We ran DD-PBE0 on HSE06 geometries on the H_{i}–Hf_{Y} pair in cubic yttrium sesquioxide (charge state -1, total spin 1/2, Y site with CN = 6 (avg. Y–O 2.28 Å), point group ≈ C1) and found that its total hydrogen spin population is 0.00 electrons, its total hafnium spin population is 0.00 electrons, its total oxygen spin population is 0.38 electrons and its total yttrium spin population is 0.61 electrons.